Task: estimate the rev-vdW-DF2 result for magnesium oxide (MgO₁₀) (space group #123).
Answer: crystal density 2.600 g/cm^3, average nearest-neighbour interatomic distance 1.349 angstrom, a 4.945 angstrom, unit-cell parameter c 4.812 angstrom and mean Mg-site bond distance (CN = 8) 2.212 angstrom

Q: What does DFT (PBEsol) give for ordered TiGe₀.₄Si₀.₆ (space group #10)?
A: The crystal density is 5.347 g/cm^3, the average nearest-neighbour interatomic distance is 2.691 angstrom, the a is 6.714 angstrom, the unit cell dimension b is 2.766 angstrom, the unit-cell parameter c is 8.089 angstrom and the cell angle beta (conventional cell) is 104.2 deg.

Task: estimate the DFT (r2SCAN) result for ordered Hf₀.₅Ti₀.₅Ni₂Si₂ (space group #65).
Answer: crystal density 7.291 g/cm^3, average nearest-neighbour interatomic distance 2.360 angstrom, a 5.179 angstrom, unit cell dimension b 9.737 angstrom, unit-cell parameter c 5.179 angstrom and mean Ti-site bond distance (CN = 16) 2.938 angstrom

Task: estimate the DFT (r2SCAN) result for ordered Zn₀.₂Hg₀.₈S₀.₂Te₀.₈ (space group #44).
Answer: crystal density 7.327 g/cm^3, average nearest-neighbour interatomic distance 2.719 angstrom, a 4.469 angstrom, unit cell dimension b 4.509 angstrom, unit-cell parameter c 31.72 angstrom and mean Zn-site bond distance (CN = 4) 2.566 angstrom

Q: What does DFT (PBEsol) give for Zn2Hg3Te5 (space group I-4m2)?
A: The crystal density is 7.150 g/cm^3, the average nearest-neighbour interatomic distance is 2.715 angstrom, the a is 4.481 angstrom, the unit-cell parameter c is 31.70 angstrom and the mean Zn-site bond distance (CN = 4) is 2.656 angstrom.

Task: estimate the r2SCAN+D3(BJ) result for NaCuBi2O2S2 (space group P-4m2).
Answer: crystal density 7.421 g/cm^3, average nearest-neighbour interatomic distance 2.418 angstrom, a 3.938 angstrom, unit-cell parameter c 8.666 angstrom and mean Na-site bond distance (CN = 8) 2.647 angstrom

Q: What does DFT (PBEsol) give for Ba3NbO5 (space group Immm)?
A: The crystal density is 6.313 g/cm^3, the average nearest-neighbour interatomic distance is 2.267 angstrom, the a is 4.026 angstrom, the unit cell dimension b is 6.084 angstrom, the unit-cell parameter c is 12.56 angstrom and the mean Nb-site bond distance (CN = 6) is 2.020 angstrom.

Task: estimate the r2SCAN+rVV10 result for ZrS2O8 (space group C2/m).
Answer: crystal density 3.429 g/cm^3, average nearest-neighbour interatomic distance 1.524 angstrom, a 9.643 angstrom, unit cell dimension b 5.914 angstrom, unit-cell parameter c 4.936 angstrom and cell angle beta (conventional cell) 102.9 deg
Experiment gives ZrS2O8 (α, Pnma) a density of 3.68 g/cm³ (single crystal, X-ray density, X-ray diffraction).

Task: estimate the DFT (r2SCAN) result for the Au-Ag-Pd compound Au₄AgPd (space group #12).
Answer: crystal density 16.28 g/cm^3, average nearest-neighbour interatomic distance 2.865 angstrom, a 4.993 angstrom, unit cell dimension b 8.676 angstrom, unit-cell parameter c 4.973 angstrom and cell angle beta (conventional cell) 108.4 deg

Task: estimate the DFT (r2SCAN) result for Ga₇Sb₃As₄ (space group #160).
Answer: crystal density 5.398 g/cm^3, average nearest-neighbour interatomic distance 2.509 angstrom, a 4.154 angstrom, unit-cell parameter c 71.20 angstrom and mean Sb-site bond distance (CN = 4) 2.602 angstrom

Q: What does DFT (PBEsol) give for RbZn4P3 (space group R-3m)?
A: The crystal density is 4.550 g/cm^3, the average nearest-neighbour interatomic distance is 2.493 angstrom, the a is 4.003 angstrom, the unit-cell parameter c is 34.71 angstrom and the mean Rb-site bond distance (CN = 18) is 3.695 angstrom.

Q: What does DFT (r2SCAN) give for Ca₃La₆BC₂Pb₃ (space group #12)?
A: The crystal density is 6.319 g/cm^3, the average nearest-neighbour interatomic distance is 2.789 angstrom, the a is 12.68 angstrom, the unit cell dimension b is 7.405 angstrom, the unit-cell parameter c is 9.013 angstrom and the cell angle beta (conventional cell) is 90.81 deg.

Task: estimate the DFT (r2SCAN) result for Zr₂AgNiCu₂In₂ (space group #115).
Answer: crystal density 8.708 g/cm^3, average nearest-neighbour interatomic distance 2.761 angstrom, a 4.531 angstrom, unit-cell parameter c 6.555 angstrom and mean Ag-site bond distance (CN = 8) 2.847 angstrom

Q: What does DFT (PBEsol) give for MgCdY6In4 (space group P4/mmm)?
A: The crystal density is 6.123 g/cm^3, the average nearest-neighbour interatomic distance is 3.201 angstrom, the a is 3.685 angstrom, the unit-cell parameter c is 22.55 angstrom and the mean In-site bond distance (CN = 8) is 3.222 angstrom.

Task: estimate the DFT (r2SCAN) result for calcium cobalt ruthenium germanide (CaCoRuGe₂) (space group #5).
Answer: crystal density 6.715 g/cm^3, average nearest-neighbour interatomic distance 2.506 angstrom, a 5.806 angstrom, unit cell dimension b 17.36 angstrom, unit-cell parameter c 5.852 angstrom and cell angle beta (conventional cell) 119.7 deg

Q: What does DFT (PBEsol) give for LaGdGeN₂O₂ (space group #156)?
A: The crystal density is 6.031 g/cm^3, the average nearest-neighbour interatomic distance is 2.038 angstrom, the a is 3.862 angstrom, the unit-cell parameter c is 9.142 angstrom and the mean Gd-site bond distance (CN = 7) is 2.427 angstrom.

Q: What does DFT (PBEsol) give for the Cr-Fe-Cu compound CrFe₂Cu (space group #139) (remark: doubtful)?
A: The crystal density is 8.595 g/cm^3, the average nearest-neighbour interatomic distance is 2.491 angstrom, the a is 3.539 angstrom, the unit-cell parameter c is 7.011 angstrom and the mean Cu-site bond distance (CN = 12) is 2.495 angstrom.

Q: What does DFT (r2SCAN) give for rhenium platinum oxide (RePt₃O₆) (space group #65)?
A: The crystal density is 12.67 g/cm^3, the average nearest-neighbour interatomic distance is 2.025 angstrom, the a is 6.714 angstrom, the unit cell dimension b is 9.834 angstrom, the unit-cell parameter c is 3.445 angstrom and the mean Re-site bond distance (CN = 8) is 2.169 angstrom.

Task: estimate the DFT (PBEsol) result for lead osmium fluoride (PbOsF₆) (space group #148).
Answer: crystal density 7.971 g/cm^3, average nearest-neighbour interatomic distance 2.040 angstrom, a 7.215 angstrom and mean Pb-site bond distance (CN = 12) 2.735 angstrom

Q: What does DFT (PBEsol) give for cadmium metatantalate (CdTa₂O₆) (space group #136)?
A: The crystal density is 8.470 g/cm^3, the average nearest-neighbour interatomic distance is 2.013 angstrom, the a is 4.869 angstrom, the unit-cell parameter c is 9.433 angstrom and the mean Cd-site bond distance (CN = 6) is 2.288 angstrom.

Task: estimate the DFT (r2SCAN) result for Ti3Si4Ge2 (space group C2).
Answer: crystal density 5.070 g/cm^3, average nearest-neighbour interatomic distance 2.585 angstrom, a 4.780 angstrom, unit cell dimension b 8.275 angstrom, unit-cell parameter c 6.643 angstrom and cell angle beta (conventional cell) 90.02 deg

Q: What does DFT (r2SCAN) give for silver selenide (Ag₂Se) (space group #164)?
A: The crystal density is 7.927 g/cm^3, the average nearest-neighbour interatomic distance is 2.736 angstrom, the a is 4.255 angstrom, the unit-cell parameter c is 3.937 angstrom and the mean Ag-site bond distance (CN = 6) is 2.815 angstrom.
In experiments on Ag2Se (P212121), the density is 8.216 g/cm³ (288 K).

Task: estimate the DFT (r2SCAN) result for the Ta-Nb-Mo compound TaNb₂Mo₃ (space group #139) (I4/mmm order with 56% unlike pairs).
Answer: crystal density 10.88 g/cm^3, average nearest-neighbour interatomic distance 2.782 angstrom, a 4.553 angstrom and unit-cell parameter c 19.28 angstrom

Task: estimate the DFT (PBEsol) result for Cd3Hg2ZnSe6 (space group P3m1).
Answer: crystal density 6.448 g/cm^3, average nearest-neighbour interatomic distance 2.593 angstrom, a 4.253 angstrom, unit-cell parameter c 21.00 angstrom and mean Se-site bond distance (CN = 4) 2.613 angstrom

Task: estimate the r2SCAN+rVV10 result for SiSb₂Te₄ (space group #160) (R3m order with 10% unlike pairs).
Answer: crystal density 6.247 g/cm^3, average nearest-neighbour interatomic distance 2.965 angstrom, a 4.224 angstrom and unit-cell parameter c 80.73 angstrom

Q: What does DFT (r2SCAN) give for Hf2CuCo3 (space group P63/mmc)?
A: The crystal density is 11.88 g/cm^3, the average nearest-neighbour interatomic distance is 2.546 angstrom, the a is 4.843 angstrom, the unit-cell parameter c is 8.218 angstrom and the mean Cu-site bond distance (CN = 6) is 2.503 angstrom.

Task: estimate the hybrid DFT (HSE06) result for Ba₂SrZr₂SnO₉ (space group #164).
Answer: crystal density 6.256 g/cm^3, average nearest-neighbour interatomic distance 2.239 angstrom, a 5.867 angstrom, unit-cell parameter c 7.188 angstrom and mean Sn-site bond distance (CN = 6) 2.060 angstrom

Q: What does DFT (r2SCAN) give for In2Al4N3As3 (space group P3m1)?
A: The crystal density is 4.705 g/cm^3, the average nearest-neighbour interatomic distance is 2.137 angstrom, the a is 3.667 angstrom, the unit-cell parameter c is 18.31 angstrom and the d_avg (In site to first-shell neighbours) is 2.199 angstrom.

Q: What does DFT (r2SCAN) give for calcium vanadium oxide (Ca₄V₃O₁₀) (space group #139)?
A: The crystal density is 4.090 g/cm^3, the average nearest-neighbour interatomic distance is 2.026 angstrom, the a is 3.772 angstrom, the unit-cell parameter c is 27.01 angstrom and the d_avg (Ca site to first-shell neighbours) is 2.629 angstrom.

Task: estimate the DFT (r2SCAN) result for Hf₂ZrGeO₈ (space group #65).
Answer: crystal density 7.655 g/cm^3, average nearest-neighbour interatomic distance 1.984 angstrom, a 6.680 angstrom, unit cell dimension b 6.686 angstrom, unit-cell parameter c 6.303 angstrom and mean Zr-site bond distance (CN = 6) 2.104 angstrom

Task: estimate the DFT (PBEsol) result for tin silicide (SnSi₂) (space group #139).
Answer: crystal density 5.138 g/cm^3, average nearest-neighbour interatomic distance 2.670 angstrom, a 3.334 angstrom, unit-cell parameter c 10.17 angstrom and shortest Sn–X distance (X any atom) 2.980 angstrom

Q: What does DFT (r2SCAN) give for the Pd-Ni-Al compound Pd₂Ni₂Al (space group #139)?
A: The crystal density is 9.210 g/cm^3, the average nearest-neighbour interatomic distance is 2.489 angstrom, the a is 2.955 angstrom, the unit-cell parameter c is 14.75 angstrom and the mean Ni-site bond distance (CN = 12) is 2.640 angstrom.